First-principles data

formula & space group & system & theory & remark & result \\
\hline
diamond-cubic Ge & Fd-3m & Cd on Ge's site, charge -2, no free-carrier scattering, 1e20 defects/cm³ & r2SCAN + T-matrix and Boltzmann transport & this method missed its lab check on dopants that give free carriers & mean phonon-defect scattering rate (0.5 THz) 0.055 ns⁻¹; mean phonon-defect scattering rate (1 THz) 1.2 ns⁻¹; mean phonon-defect scattering rate (1.5 THz) 43 ns⁻¹; mean phonon-defect scattering rate (2 THz) 110 ns⁻¹; mean phonon-defect scattering rate (3 THz) 62 ns⁻¹; mean phonon-defect scattering rate (4 THz) 9.8 ns⁻¹ \\
loss of one H atom from adsorbed CH2NH2 to the Mo(111) surface, leaving CH2NH* and H* & - & - & RPBE//rev-vdW-DF2 & - & activation barrier from the adsorbed reactant 0.95 eV \\
a-Si3N4 with 4.3 NH2/nm² and 4.3 NH/nm² & - & reaction N-H* + HfCp(NMe2)3 → N-Hf(C5H5)(NMe2)2* + HNMe2 (HfCp(NMe2)3 = (cyclopentadienyl)tris(dimethylamido)hafnium) at a full inhibitor layer of 1,2,4-triazole (bound by triazole + NH2* → C2H2N3* + NH3; 3.4 per nm²), less one molecule per cell,, simulation cell cross-section 1.16 nm² & rev-vdW-DF2//r2SCAN+rVV10 & not checked against measurements; its edge-sharing tetrahedra may be unusually reactive; one patch of a glass that a learned potential made; the slab has a lower form & reaction energy (from the separated reactants to the adsorbed products) 0.42 eV; reaction energy (from the separated reactants to the separated products) 0.24 eV \\
cleavage of the Si–O bond by aqueous HF2⁻ in the Si(OH)F2-OSi(OH)3 cluster model of SiO2 & - & 3 added explicit waters, c(etchant) = 1 mol/L, along the associative path & LC-ωPBE-D3(BJ)/SMD//B3LYP-D4 & this method missed its lab check & Gibbs energy of the product complex relative to the separated reactants (25 °C) -16.4 kJ/mol \\